DFT results

When Y2Ir4AlSi3 (P-4m2) is calculated with r²SCAN, the ⟨V_Bader⟩(Y) is 14.4 Å3, the ⟨V_Bader⟩(Ir) is 25.1 Å3, the ⟨V_Bader⟩(Al) is 5.8 Å3 and the ⟨V_Bader⟩(Si) is 11.0 Å3.